Computed values

| compound | method | remark | result |
|---|---|---|---|
| interface between Mg(0001) and Hf-terminated orthorhombic perovskite-structured SrHfO3(101) | r²SCAN+rVV10 | this method failed a lab check: a work of adhesion's change between two substrates | work of separation 0.960 J/m²; work of adhesion (at most twice the metal's surface energy) 0.958 J/m²; contact angle 63.7 degrees |
| HfRu(111)/Rb2O(111) junction | r²SCAN+rVV10 | this method failed a lab check: work of separation | work of separation 2.01 J/m² |
| P-3m1 PtSe2(0001) on C2/c Nb2O5(100), fit 2 | r²SCAN+rVV10 | this method failed a lab check: work of separation | work of separation 0.325 J/m² |
| Ca(111)/Ta2N(0001) junction | r²SCAN+rVV10 | - | work of separation 2.31 J/m²; shortest distance across 2.21 Å; contact potential -1.79 eV |
| Co2Si(101)/Mg2NF(101) junction | r²SCAN+rVV10 | this method failed a lab check: work of separation | work of separation 1.48 J/m² |
| TiAlN2(001) [rock salt (100)]/Mo3B2(201) junction | r²SCAN+rVV10 | - | work of separation 2.98 J/m²; shortest distance across 1.58 Å; contact potential -3.08 eV |
| TaN(10-10) (P-6m2)/Nd2O2Se(0001) junction | r²SCAN+rVV10 | this method failed a lab check: work of separation | work of separation 0.796 J/m² |
| BaTe(100)/La2SiO5(10-1) junction | r²SCAN+rVV10 | - | work of separation 0.676 J/m²; shortest distance across 2.67 Å; interface dipole 0.217 eV |
| Co2AlSi2(0001)/Ta3N5(001) junction | r²SCAN+rVV10 | this method failed a lab check: work of separation | work of separation 1.92 J/m² |
| Fm-3m Cu(111) on R-3m KLuS2(10-14) | r²SCAN+rVV10 | this method failed a lab check: work of separation | work of separation 0.928 J/m² |
| Ru(0001)/Zr(0001) junction, lattice match 2 | r²SCAN+rVV10 | - | work of separation 5.09 J/m²; shortest distance across 2.48 Å; contact potential 0.762 eV |
| BL Pb5S2I6 | r²SCAN+rVV10 | - | work of separation 0.214 J/m²; shear stiffness 20.0 GPa/nm; gap between the layers' outermost nuclei 0.323 Å |
| Fm-3m AcH2(111) on P63/mmc Mg(10-10), fit 3 | r²SCAN+rVV10 | - | work of separation 1.03 J/m²; shortest distance across 2.04 Å; contact potential -1.24 eV |
| Ti2AlC(0001)/YRh2(111) junction | r²SCAN+rVV10 | - | work of separation 3.78 J/m²; shortest distance across 2.56 Å; contact potential 0.621 eV |
| Ag(100)/RuS2(100) junction | r²SCAN+rVV10 | this method failed a lab check: work of separation | work of separation 1.33 J/m² |
| Bi(0001) on WO3(001) (monoclinic tungsten trioxide structure) | r²SCAN+rVV10 | this method failed a lab check: a work of adhesion's change between two substrates | work of separation 0.470 J/m²; work of adhesion (at most twice the metal's surface energy) 0.471 J/m²; contact angle 59.1 degrees |